First-principles data

Q: What does B2GP-PLYP-D3(BJ)//ωB97X-D3(BJ) give for gas-phase formation of a rearranged NC4H8⁺ ion via e⁻ + SiH3(NC4H8) → SiH3 + NC4H8⁺ + 2e⁻ (ligand: pyrrolidino) (remark: not checked against measurements)?
A: The thermochemical threshold at 0 K is 8.95 eV.

Q: What does CCSD(T)//ωB97X-D3(BJ) give for dissociative electron capture by V(NH2) to form V + NH2⁻ in the gas phase (remark: not checked against measurements; a ground state's spin is unsure)?
A: The thermochemical threshold at 0 K is 2.64 eV.

Task: estimate the B2GP-PLYP-D3(BJ)//ωB97X-D3(BJ) result for the gas-phase dissociative electron attachment e⁻ + SnCl3(NEtMe) → SnCl3 + NEtMe⁻ (remark: not checked against measurements).
Answer: thermochemical threshold at 0 K 1.98 eV

Q: What does B2GP-PLYP-D3(BJ)//ωB97X-D3(BJ) give for the gas-phase dissociative electron attachment e⁻ + InMe(dmae) → InMe + dmae⁻ (dmae: 2-dimethylaminoethoxo) (remark: not checked against measurements)?
A: The thermochemical threshold at 0 K is 0.68 eV.

Q: What does CCSD(T)//ωB97X-D3(BJ) give for TaH⁺ formation from gas-phase TaHF (e⁻ + TaHF → TaH⁺ + F + 2e⁻) (remark: not checked against measurements; a ground state's spin is unsure)?
A: The thermochemical threshold at 0 K is 13.62 eV.

Task: estimate the B2GP-PLYP-D3(BJ)//ωB97X-D3(BJ) result for the gas-phase ion-pair formation e⁻ + AlH(NEtMe) → AlH⁻ + NEtMe⁺ (rearranged) + e⁻ (remark: not checked against measurements).
Answer: thermochemical threshold at 0 K 7.56 eV

Task: estimate the PBE0-D3(BJ)//ωB97X-D3(BJ) result for the gas-phase EI fragmentation pathway BaCl2 + e⁻ → BaCl + Cl⁺ + 2e⁻ (remark: not checked against measurements).
Answer: thermochemical threshold at 0 K 17.89 eV

Q: What does r²SCAN-D4//ωB97X-D3(BJ) give for the electron-attachment-induced cleavage of vapor-phase C2F5Cl into neutral CF3CFCl and the atomic fluorine anion (parent molecule: chloropentafluoroethane) (remark: not checked against measurements)?
A: The thermochemical threshold at 0 K is 1.52 eV.

Q: What does PBE0-D3(BJ)//ωB97X-D3(BJ) give for the SbClI⁻ + Cl dissociation channel of electron attachment to an isolated SbCl2I molecule (remark: not checked against measurements; a ground state's spin is unsure)?
A: The thermochemical threshold at 0 K is 1.27 eV.

Q: What does CCSD(T)//ωB97X-D3(BJ) give for the LuH2⁻ + H dissociation channel of electron attachment to an isolated LuH3 molecule (remark: not checked against measurements)?
A: The thermochemical threshold at 0 K is 1.94 eV.

Q: What does ωB97M-V//ωB97X-D3(BJ) give for Si(NH2)3⁺ formation from gas-phase SiCl(NH2)3 (e⁻ + SiCl(NH2)3 → Si(NH2)3⁺ + Cl + 2e⁻) (remark: not checked against measurements)?
A: The thermochemical threshold at 0 K is 10.43 eV.

Q: What does PBE0-D3(BJ)//ωB97X-D3(BJ) give for the gas-phase dissociative ionization e⁻ + TiCpBr2 → TiBr2 + Cp⁺ + 2 e⁻ (remark: not checked against measurements)?
A: The thermochemical threshold at 0 K is 12.23 eV.